First-principles data

compound & system & theory & remark & ⁶⁷Zn quadrupolar coupling constant C_Q [MHz] \\
\hline
amorphous mixed oxide of indium, gallium and zinc in the atomic proportions 1:3:6 & Zn atom (bonded to 4 O at 1.93 to 2.04 Å), defect-free, melt-quenched sample 1 & HSE06 on r2SCAN geometries & such values missed their lab check; a learned potential made the glass & -15.5 \\